crystal	case	method	remark	infrared intensity (per cell, field normal to the surface) [km/mol]
a-SiO2 with 4.1 surface OH sites per nm²	band of the antisymmetric Si-O stretch of OH bonded to Si (mixed with the Si-O stretch of O bonded to Hf and Si; 2 modes per cell) at the reacting site before the step O-H* + (O)2Hf(NEtMe)2* → (O)3Hf(NEtMe)* + HNEtMe (earlier: Hf(NEtMe)4 binds at O-H and loses NEtMe as HNEtMe, then the grafted group loses NEtMe as HNEtMe to another O-H), 1.5 nm² cell	r²SCAN+rVV10	not checked against measurements; one small patch, and a learned potential made the glass	370